Q: What does r2SCAN+rVV10 shifted to the HSE06 gap give for EuHI (P4/nmm)?
A: The calculated onset above band gap is 0.05 eV, the onset of direct absorption at 10 per μm is 2.83 eV, the direct absorption at 589 nm is 0.00 per μm and the efficiency of an ideal solar cell 0.5 μm thick by direct absorption is 10.0 %.